DFT results

| Crystal | Space group | Functional | Mean distance from the Sb site to its 6 nearest neighbours [Å] |
|---|---|---|---|
| monoclinic AlSbSe4 | P2/m, #10 | rev-vdW-DF2 | 2.730 |